Computed values

## thermal Ti(C6H6)2–SiH3CH3 ALD cycle for TiSi2 on the Si/Ti-terminated (131) face of C54-TiSi2 (a < b < c), doses: 10 Pa for 2 s then 100 Pa for 10 s, with 5 s purges
a mean-field microkinetic model on rev-vdW-DF2 (worse than guessing on published processes) results
remark: this model missed its lab check; the model has no sink for the precursor's carbon, so any that stays limits growth; saturation is unsure, as dense layers rebuild the surface; no growth of TiSi2, with solid SiC favoured; that may be false, as this functional puts deposition too far uphill
net growth per cycle (GPC) of Si at 100 °C: 0.00 atoms/nm²
net growth per cycle (GPC) of Ti at 100 °C: 0.00 atoms/nm²
net growth per cycle (GPC) of Si at 300 °C: 0.00 atoms/nm²
net growth per cycle (GPC) of Ti at 300 °C: 0.00 atoms/nm²
net growth per cycle (GPC) of Si at 400 °C: 0.00 atoms/nm²
net growth per cycle (GPC) of Ti at 400 °C: 0.00 atoms/nm²

## thermally activated (plasma-free) ALD of Ti5Si3 on Ti5Si3(0001) exposing both Si and Ti, half-cycles in the order Ti(C6H6)2, SiH3N(CH3)2, doses: 10 Pa for 2 s then 100 Pa for 10 s, with 5 s purges
a mean-field microkinetic model on rev-vdW-DF2 (worse than guessing on published processes) results
remark: this model missed its lab check; growth from the precursor alone may be false; the model has no sink for the precursor's carbon, so any that stays limits growth; no growth of Ti5Si3; that may be false, as this functional puts deposition too far uphill
net growth per cycle (GPC) of Si at 100 °C: -0.0059 atoms/nm²
net growth per cycle (GPC) of Ti at 100 °C: 0.00 atoms/nm²